Computed values

According to r²SCAN+rVV10, face-centered cubic Ag(111) on α-SeO2(100) has a shortest distance across of 2.46 Å and an interface dipole of -0.303 eV. According to r²SCAN+rVV10, bcc Nb(110) on perovskite KTaO3(110) has a shortest distance across of 2.09 Å and an interface dipole of 0.719 eV. According to r²SCAN+rVV10, face-centered cubic Ag(110) on orthorhombic LaInO3(100) has a shortest distance across of 2.21 Å and an interface dipole of 0.0606 eV. According to r²SCAN+rVV10, anti-ThCr2Si2-type Gd2BiO2(001) on tetragonal Cu2HgSiTe4(001) has a shortest distance across of 3.18 Å and an interface dipole of -0.523 eV. According to r²SCAN+rVV10, cubic ZrN(100) on cubic Cs2TeCl6(100) has a shortest distance across of 2.52 Å and an interface dipole of -1.61 eV. According to r²SCAN+rVV10, orthorhombic PdGe(101) on hexagonal LaSeF(10-12), lattice match 2 has a shortest distance across of 2.52 Å and an interface dipole of 1.28 eV. According to r²SCAN+rVV10, orthorhombic NiGe(011) on orthorhombic InGaN2(110) [wurtzite (10-10)] has a shortest distance across of 1.90 Å and an interface dipole of 0.526 eV. At the r²SCAN+rVV10 level, tetragonal ZrSiSe(001) on cubic SrTiO3(100) shows a shortest distance across of 3.22 Å.